formula & symmetry & case & theory & remark & result \\
\hline
2H-MoS2 & P63/mmc & F on S's site next to Re on Mo's site, 2H polytype, at the measured lattice, charge 0, atom: Mo with 1 F at 2.14 Å and 5 S at 2.39 to 2.41 Å, 2.1 Å from the defect & r2SCAN ΔSCF & such values missed their lab check, which had only other elements & core-level Mo 3d binding-energy shift (relative to the perfect crystal) 0.21 eV; initial-state part of the Mo 3d shift (relative to the perfect crystal) 0.28 eV; final-state (screening) part of the Mo 3d shift (relative to the perfect crystal) -0.07 eV \\
Mo(110)/a-Al$_2$O$_3$/Mo(110) stack with 6.2 extra O atoms per nm² & - & Mo atom (bonded to 10 Mo at 2.58 to 3.23 Å and 1 Ti at 3.02 Å; bonded to the added Ti; in the electrode's outer plane) at Ti on Al's site (2.3 Å into the amorphous Al2O3 from the electrode's outer plane) in a stack & PBEsol ΔSCF on r2SCAN geometries & atoms' shifts narrowly missed their lab check; one small model of the interface; the stack has a lower, rebuilt form; includes a wider rearrangement of the stack; atoms move off their sites & core-level Mo 3d binding-energy shift (relative to the same atom without the defect) -0.22 eV; initial-state part of the Mo 3d shift (relative to the same atom without the defect) -0.19 eV; final-state (screening) part of the Mo 3d shift (relative to the same atom without the defect) -0.03 eV \\